DFT results

Within r²SCAN, Zr4RuNi (space group P4/mmm) is found to have a formation energy of -0.35 eV/atom. Within PET-OMat-S (machine-learned potential), TaNbCo2Si4 (space group P-4m2) is found to have a formation energy of -0.28 eV/atom. Ta4Nb3W (space group P4/mmm) was studied in HSE (remark: doubtful: it includes the strain energy of another functional's geometry), where its formation energy equals -0.02 eV/atom. Ir3AgCu4 (space group Pmm2) was studied in SevenNet-l3i5 (machine-learned potential), where its formation energy equals 0.20 eV/atom.